Computed values

crystal; case; functional; remark; result
Si_Ga defect near the Al2O3-on-GaN(0001) interface; depth 0.9 Å in the GaN, Ga-polar (0001) face against Al2O3, interface 1; HISS; "one site in one model; one charge is only metastable; the same calculation in HSE06 missed its lab check"; energy of the +1/-1 transition level relative to the valence-band edge of GaN 4.53 eV
V_N near the HfO2/GaN(0001) interface; 6.2 Å into the GaN from interface 2 (N-face (000-1) GaN against HfO2), site bonded to 4 Ga; HSE06 hybrid DFT; "one site in one model; this method missed its lab check"; "energy of the +3/+1 transition level relative to the valence-band edge of GaN 0.58 eV; CTL (+3/+1) depth below the GaN CBM 2.63 eV; ε(+3/+1) − E_VBM, a-HfO2 1.20 eV; (+3/+1) charge transition level below the CBM of amorphous HfO2 4.36 eV; energy of the +1/0 transition level relative to the valence-band edge of GaN 3.09 eV; CTL (+1/0) depth below the GaN CBM 0.12 eV"